Computed values

Within RPBE//rev-vdW-DF2, PF3-covered Ni/Si-terminated NiSi(010) (b < a < c setting) (simulation cell of 1.16 nm² in the surface plane) (remark: not checked against measurements) is found to have a mean adsorption energy per adsorbate (negative if bound) (0.9 per nm²) of -0.49 eV, a mean adsorption energy per adsorbate (negative if bound) (1.7 per nm²) of -0.49 eV, a mean adsorption energy per adsorbate (negative if bound) (2.6 per nm²) of -0.48 eV, a mean adsorption energy per adsorbate (negative if bound) (3.5 per nm²) of -0.37 eV and a mean adsorption energy per adsorbate (negative if bound) (6.1 per nm²) of 0.12 eV.

the Ir(C2H5)(CO)3 + H → Ir(CO)3 + C2H6 reaction with all species adsorbed on Al/Ir-terminated IrAl(110) was studied in harmonic transition-state theory on r²SCAN+rVV10//rev-vdW-DF2 (remark: the same calculation in rev-vdW-DF2 missed its lab check on barriers), where its log10 of the forward rate constant in s⁻¹ (200 °C, per site at unit coverages) equals 0.5, its log10 of the forward rate constant in s⁻¹ (300 °C, per site at unit coverages) equals 2.6, its log10 of the forward rate constant in s⁻¹ (400 °C, per site at unit coverages) equals 4.1 and its log10 of the backward rate constant in s⁻¹ (300 °C, per site at unit coverages) equals 2.5.